We ran GGA-PBEsol on the band of the Si-O stretch of O bonded to Ru and Si (one mode per cell) at the reacting site after the step O-Ru(C5H5)* + H2O → O-Ru(OH)* + CpH (earlier: RuCp2 binds at O-H and loses Cp as CpH) on low-cristobalite SiO2(101) (single-silanol coverage: 4.9 nm⁻²) (1.6 nm² supercell) (remark: such values missed their lab check in r2SCAN+rVV10; the product may have lower forms) and found that its harmonic vibrational frequency is 956 cm-1.